Computed values

LiS [P-1], on the lattice of LiSe / hybrid DFT (HSE06) / mean distance to the nearest neighbour 2.328 Å / mean distance from the S site to its 7 nearest neighbours 2.696 Å
tetragonal TaNi$_3$, (100)-plane biaxial strain: +2.4%, cell clamped out of plane / DFT (r2SCAN) / mean distance to the nearest neighbour 2.576 Å / shortest distance from Ni to its first shell of neighbours 2.576 Å / longest distance from Ni to its first shell of neighbours 2.646 Å